Computed values

1. Te6Y5 (C2/m, no. 12): r2SCAN+rVV10 g(E_F) 0.44 per eV per atom